DFT results

Crystal, System, Functional, Remark, Magnitude of the vacuum-level difference across it [V], Thickness between the outermost atomic planes [Å]
single-layer SnS-type Si2SSe with upper Si/S and lower Si/Se atoms, "P1 structure, lowest found in a 2×2 supercell, polar-phase lattice parameters", r2SCAN+rVV10, "not checked against measurements; only roughly relaxed, and may have returned to the polar or another known form", 0.09, 4.36